SeOBr⁺ → Br⁺ + SeO in the gas phase by ωB97M-V//ωB97X-D3(BJ) (remark: not checked against measurements) => ΔE_diss(0 K) 4.00 eV
gas-phase reaction InH(NH2)⁻ → In(NH2) + H⁻ by ωB97M-V//ωB97X-D3(BJ) (remark: not checked against measurements; a structure keeps a stray imaginary mode) => ΔE_diss(0 K) 1.85 eV
gas-phase reaction BeI2⁻ → BeI + I⁻ by ωB97M-V//ωB97X-D3(BJ) (remark: not checked against measurements) => ΔE_diss(0 K) 1.70 eV
the gas-phase dissociation TiCp(NH2)2⁺ → Ti(NH2)2 + Cp⁺ by ωB97M-V//ωB97X-D3(BJ) (remark: not checked against measurements) => ΔE_diss(0 K) 6.17 eV